DFT results

Crystal & Symmetry & Case & Functional & Result \\
\hline
YSb3Te6 & P21/m & - & phonons at Γ and the response to a field (r2SCAN+rVV10) & static dielectric constant used in AMSET 43.5; effective POP energy 14 meV \\
CaNi₃ & No. 166 & - & r2SCAN & formation energy -0.12 eV per atom \\
Ca2MgAs2 & Cmc21 & - & Boltzmann equation in r2SCAN+rVV10 & fractional contribution of intermode tunnelling to κ_ph at T = 300 K from the phonon Boltzmann equation in r2SCAN 4.61 %; ratio of κ_L in the most conductive direction to that in the least conductive at 300 K (Boltzmann transport, r²SCAN) 1.54; lattice thermal conductivity along the least conductive direction at 300 K (BTE, r2SCAN) 2.60 W/m·K; r2SCAN BTE mode-averaged phonon linewidth normalized by frequency at 300 K 1.42 %; isotropically averaged lattice contribution to the thermal conductivity at 300 K (vdW-corrected r2SCAN) 3.2 W/m·K \\
Hf₄Al₅ & No. 139 & - & r2SCAN & crystallographic density D_x 8.53 g/cm³; energy above the lowest-energy combination of other phases 99 meV per atom; cohesive energy E_c 5.25 eV per atom; total DOS at the Fermi energy 0.57 per eV per atom \\
α-zinc orthovanadate & - & - & strained cells' levels (r2SCAN, without spin-orbit coupling) & electron deformation potential 1.0 eV \\
CuBe2GaSe4 & I-42m & temperature: 300, mass of: Be, mass: 65.4 & Boltzmann equation in r2SCAN, with Be's mass set to 65.4 & κ_l,avg (300 K, BTE, r2SCAN, mass of one element modified) 13.09 W/m·K; r2SCAN Boltzmann-transport lattice thermal conductivity κ_l along the best-conducting direction at 300 K after mass substitution on one element 13.42 W/m·K; minimum over directions of the lattice thermal conductivity κ_l at 300 K from r2SCAN Boltzmann transport with mass substitution on one element 12.44 W/m·K; κ_lat anisotropy ratio (max/min) at 300 K from the r2SCAN phonon BTE with mass substitution on a single element 1.08; direction-averaged κ_L at 300 K without isotope scattering (r2SCAN phonon BTE, modified atomic mass for one element) 13.34 W/m·K; r²SCAN BTE mode-averaged phonon linewidth normalized by frequency at 300 K with mass substitution on one element 0.83 % \\
Hg2SiO4 & Pnma & - & HSE06 & magnetic moment per atom 0.00 μ_B/atom \\
rhodium(III) oxide & No. 167 & temperature: 300 & Boltzmann equation in PET-MAD, on a structure that the potential relaxed and DFT didn't & mean phonon thermal conductivity κ_ph at 300 K from the Peierls-Boltzmann equation with a learned interatomic potential 62.29 W/m·K; MLIP-BTE lattice thermal conductivity κ_L in the best-conducting direction at 300 K 63.51 W/m·K; min. principal κ_L (300 K, BTE, MLIP) 59.83 W/m·K; lattice thermal conductivity anisotropy ratio κ_max/κ_min at 300 K (BTE, machine-learned potential) 1.06; isotopically pure mean κ_L at 300 K (MLIP, BTE) 62.32 W/m·K; MLIP-predicted mean relative line width of the phonon modes at 300 K from the Peierls-Boltzmann equation 0.46 % \\